First-principles data

| formula | space group | case | theory | result |
|---|---|---|---|---|
| hexagonal W3Se2Te4 | P-6m2 | -2.4% axial strain in the [0001] direction | HISS | calculated minimum direct energy gap 0.546 eV |
| Pd2P4S11O | P2 | - | MACE-MPA-0 (machine-learned potential) | formation energy from the elements -0.3 eV/atom |
| orthorhombic ScVB4 | Immm | - | hybrid DFT (HSE06) | calculated energy band gap 0.0 eV |
| ScInSe2 | P63/mmc | - | MACE-MPA-0 (machine-learned potential) | elastic stiffness c44 21.12 GPa; ν (Hill average) 0.221; polycrystalline P-wave velocity 3.589 km/s; transverse acoustic velocity vT in polycrystalline form 2.149 km/s; Debye temperature from elastic wave velocities 239.1 K |